| Formula | Symmetry | System | Theory | Theoretical bandgap energy [eV] | experimental value |
|---|---|---|---|---|---|
| MoCoCaSrO6 | I-4 | - | DFT-PBEsol | 0.00 | - |
| Ru4Rh3 | P63/m | (0001) surface, 4.3 Å film | HSE12 | 0.00 | - |
| ordered WSe0.5Te1.5 | P2_1/m | - | evGW0@PBEsol | 1.11 | - |
| Au3In3Sn2 | - | (110) film, about 10 Å thick ({110} on the underlying tetragonal axes), with Sb for the outermost In | DFT-HSE06 | 0.00 | - |
| ordered ZnSe0.5Te0.375S0.125 | R3m | - | DFT-r2SCAN | 1.19 | - |
| intermetallic MgInAl | P4/nmm | (100) surface, d_slab = 6.2 Å | HSE12s | 0.00 | - |
| ordered Hg0.2Zn0.8Te | Imm2 | - | HSE03 | 1.37 | - |
| Sc6PtSe5 | C2/m | - | DFT-HSE06 | 0.00 | - |
| Pt2ZrSe4Te2 | Cm | - | HSE06+D3(BJ) | 0.40 | - |
| lutetium yttrium oxide (LuYO4) | Cm | (010) surface, d_slab = 5.4 Å | HSEsol+SOC | 3.50 | - |
| intermetallic Mg5Rh6Cu | Immm | (001) surface, d_slab = 13.0 Å | r2SCAN+SOC | 0.00 | - |
| magnesium platinum arsenide (MgPtAs) | F-43m | - | DFT-PBEsol | 0.00 | - |
| intermetallic Zr2Sn | Pnma | - | SG4 | 0.00 | - |
| Ge2PN3 | P2_1 | - | DFT-HSE06 | 1.84 | - |
| AmOCl (americium oxychloride) | P4/nmm | (100) surface, d_slab = 9.9 Å | PBEsol+U | 1.34 | - |
| Co2NiAu6Ga6 | R3 | - | DFT-HSE06 | 0.00 | - |
| intermetallic Ru4Ir4Ni | I4/mmm | (110) surface, d_slab = 11.3 Å | DFT-HSE06 | 0.00 | - |
| ordered Cd0.8Hg0.2Se0.2Te0.8 | Cm | - | DFT-r2SCAN | 0.44 | - |
| hexagonal titanium diboride | - | (10-11) surface, d_slab = 12.1 Å | HSE12s | 0.00 | bulk TiB2 (P6/mmm): band gap 0 eV (a metal, no gap) |
| intermetallic Mg6AuGa | I4/mmm | (100) surface, d_slab = 12.3 Å | DFT-r2SCAN | 0.00 | - |
| intermetallic ScTi2Ga4 | I4/mmm | - | DFT-HSE06 | 0.00 | - |
| Y2Zr2O7 | C2/m | (010) surface, 9.4 Å film | DFT-HSE06 | 5.12 | - |
| KIrF6 (potassium hexafluoroiridate(V)) | R-3m | (11-20) surface, d_slab = 7.6 Å | r2SCAN+rVV10 | 0.40 | - |
| intermetallic Pt3Ni7 | Pmm2 | (110) surface, d_slab = 4.2 Å | DFT-HSE06 | 0.00 | - |